Computed values

| Formula | Space group | Method | Result |
|---|---|---|---|
| Ti2GaC MAX phase | No. 194 | r²SCAN | Ti 3d electron count per atom (filled states) 2.8; centroid of the occupied Ti 3d PDOS (EF = 0) -2.27 eV; Ga 4s electron count per atom (filled states) 1.2; centroid of the occupied Ga 4s PDOS (EF = 0) -5.82 eV; Ga 4p electron count per atom (filled states) 2.3; centroid of the occupied Ga 4p PDOS (EF = 0) -2.44 eV |
| Y6Al2Sn | No. 71 | r²SCAN | Y 4d electron count per atom (filled states) 2.0; centroid of the occupied Y 4d PDOS (EF = 0) -1.28 eV; Al 3p electron count per atom (filled states) 2.5; centroid of the occupied Al 3p PDOS (EF = 0) -1.66 eV; Sn 5s electron count per atom (filled states) 1.4; centroid of the occupied Sn 5s PDOS (EF = 0) -7.59 eV |
| La2GaGe6 | C2/m | r²SCAN | La 5d electron count per atom (filled states) 2.2; centroid of the occupied La 5d PDOS (EF = 0) -2.82 eV; La 4f electron count per atom (filled states) 0.2; centroid of the occupied La 4f PDOS (EF = 0) -1.74 eV; Ga 4s electron count per atom (filled states) 1.1; centroid of the occupied Ga 4s PDOS (EF = 0) -7.18 eV |
| Y3Ni2In4 | No. 174 | r²SCAN | Y 4d electron count per atom (filled states) 2.1; centroid of the occupied Y 4d PDOS (EF = 0) -2.10 eV; Ni 3d electron count per atom (filled states) 8.9; centroid of the occupied Ni 3d PDOS (EF = 0) -1.76 eV; In 5s electron count per atom (filled states) 1.1; centroid of the occupied In 5s PDOS (EF = 0) -5.95 eV |
| KEr2CuSe4 | No. 63 | r²SCAN | K 3p electron count per atom (filled states) 6.0; potassium 3p band centre (filled states only, valence band top at zero) -13.84 eV; Er 5d electron count per atom (filled states) 1.9; Cu 3d electron count per atom (filled states) 9.8; copper 3d band centre (filled states only, valence band top at zero) -1.91 eV; Se 4p electron count per atom (filled states) 4.8 |
| Ti5Ni4Ir | P4/mmm | r²SCAN | Ti 3d electron count per atom (filled states) 2.9; centroid of the occupied Ti 3d PDOS (EF = 0) -2.40 eV; Ni 3d electron count per atom (filled states) 8.8; centroid of the occupied Ni 3d PDOS (EF = 0) -2.49 eV; Ir 5d electron count per atom (filled states) 7.9; centroid of the occupied Ir 5d PDOS (EF = 0) -4.08 eV |
| NiPS | Pmn21 | r²SCAN | Ni 3d electron count per atom (filled states) 8.7; centroid of the occupied Ni 3d PDOS (EF = 0) -3.10 eV; P 3p electron count per atom (filled states) 3.4; centroid of the occupied P 3p PDOS (EF = 0) -4.75 eV; S 3p electron count per atom (filled states) 4.5; centroid of the occupied S 3p PDOS (EF = 0) -4.97 eV |
| NaCeTeS | No. 160 | r2SCAN+rVV10 | Ce 5d electron count per atom (filled states) 1.8; Ce 4f electron count per atom (filled states) 1.2; cerium 4f band centre (filled states only, valence band top at zero) -0.22 eV; Te 5s electron count per atom (filled states) 1.7; tellurium 5s band centre (filled states only, valence band top at zero) -10.62 eV; Te 5p electron count per atom (filled states) 4.7 |
| C6H9N3O5 | No. 2 | r2SCAN+rVV10 | C 2p electron count per atom (filled states) 2.3; carbon 2p band centre (filled states only, valence band top at zero) -5.68 eV; H 1s electron count per atom (filled states) 0.5; hydrogen 1s band centre (filled states only, valence band top at zero) -6.86 eV; O 2p electron count per atom (filled states) 4.7; oxygen 2p band centre (filled states only, valence band top at zero) -3.72 eV |
| Lu3Mg2MnS8 | No. 166 | r²SCAN | Lu 5d electron count per atom (filled states) 1.9; Lu 4f electron count per atom (filled states) 14; centroid of the occupied Lu 4f PDOS (EF = 0) -4.13 eV; Mn 3d electron count per atom (filled states) 5.2; centroid of the occupied Mn 3d PDOS (EF = 0) -3.37 eV; S 3p electron count per atom (filled states) 4.9 |
| La3Pd4Ge2 | No. 12 | r²SCAN | Ge 4s electron count per atom (filled states) 1.4; centroid of the occupied Ge 4s PDOS (EF = 0) -8.59 eV; Ge 4p electron count per atom (filled states) 2.9; centroid of the occupied Ge 4p PDOS (EF = 0) -2.34 eV |
| La2RuZn6 | No. 12 | r²SCAN | La 5d electron count per atom (filled states) 2.9; centroid of the occupied La 5d PDOS (EF = 0) -2.16 eV; La 4f electron count per atom (filled states) 0.2; centroid of the occupied La 4f PDOS (EF = 0) -1.47 eV; Ru 4d electron count per atom (filled states) 7.8; centroid of the occupied Ru 4d PDOS (EF = 0) -1.89 eV |
| SnCl2F2 | No. 2 | r2SCAN+rVV10 | F 2p electron count per atom (filled states) 5.6; fluorine 2p band centre (filled states only, valence band top at zero) -4.26 eV |
| RbAgCoCl4 | No. 11 | r2SCAN+U+rVV10 | Rb 4p electron count per atom (filled states) 6.0; rubidium 4p band centre (filled states only, valence band top at zero) -9.51 eV; Ag 4d electron count per atom (filled states) 9.9; silver 4d band centre (filled states only, valence band top at zero) -1.55 eV; Co 3d electron count per atom (filled states) 7.2; cobalt 3d band centre (filled states only, valence band top at zero) -3.22 eV |
| Ba2CrTaO6 | P63/mmc | r2SCAN+U | O 2p electron count per atom (filled states) 5.1; oxygen 2p band centre (filled states only, valence band top at zero) -2.99 eV |
| ZrTi2Pd4As4 | Pm | r²SCAN | As 4s electron count per atom (filled states) 1.6; centroid of the occupied As 4s PDOS (EF = 0) -12.06 eV; As 4p electron count per atom (filled states) 3.8; centroid of the occupied As 4p PDOS (EF = 0) -4.13 eV |